F1 K1 O6 Te3 (space group R-3, No. 148) / DFT-r2SCAN / bulk modulus B 34 GPa